compound & symmetry & system & theory & remark & result \\
\hline
Ni4GeSi3 & R3 & - & PET-OMat-S (machine-learned potential) & - & elastic constant C44 25.25 GPa \\
Mg1 O4 Sn3 & - & freestanding sheet & TPSS & doubtful & electron affinity 1.90 eV \\
MgLiBi & F-43m & - & GGA-PBE & doubtful & mean Fermi velocity 6.590 10⁵ m/s \\
N2 Nb1 Ta1 & P3m1 & - & SevenNet-0 (machine-learned potential) & - & elastic constant C44 27.42 GPa; Poisson's ratio (Hill average) 0.393; longitudinal speed of sound in a polycrystal 5.397 km/s; transverse speed of sound in a polycrystal 2.266 km/s; elastic Debye temperature 321.8 K \\